Calculations on Al2IrPd (P4/mmm, tetragonal) with r²SCAN yield an ω_p of 6.66 eV, a v_F,rms of 8.89 ×10⁵ m/s, a ρ_0λ product of 10.3 ×10⁻¹⁶ Ω m², an ω_p,min of 5.28 eV, a ħω_p (max) of 7.25 eV and an electrical resistivity times electron mean free path (ρ·λ) for transport along the best axis of 8.71 ×10⁻¹⁶ Ω m².
Calculations on OSi3Ti5 (P63/mcm, hexagonal) with r²SCAN yield an ω_p of 2.63 eV, a v_F,rms of 2.65 ×10⁵ m/s, a ρ_0λ product of 21.5 ×10⁻¹⁶ Ω m², an ω_p,min of 2.16 eV, a ħω_p (max) of 3.36 eV and an electrical resistivity times electron mean free path (ρ·λ) for transport along the best axis of 13.0 ×10⁻¹⁶ Ω m².